DFT results

r2SCAN+SOC predicts that a Ge-for-Ga substitution (site 1 of 5) in Ba₂CuGa₇ in Cmm2, orthorhombic (1 in 21) (remark: doubtful) has a N(E) within ~0.4 eV of EF of 0.317 states/eV per atom.
GGA-PBEsol gives a Cd-for-Sb substitution in Sn₄SbAs₂ in I4̄2m, tetragonal (1 in 5) a N(E) within ~0.4 eV of EF of 0.321 states/eV per atom.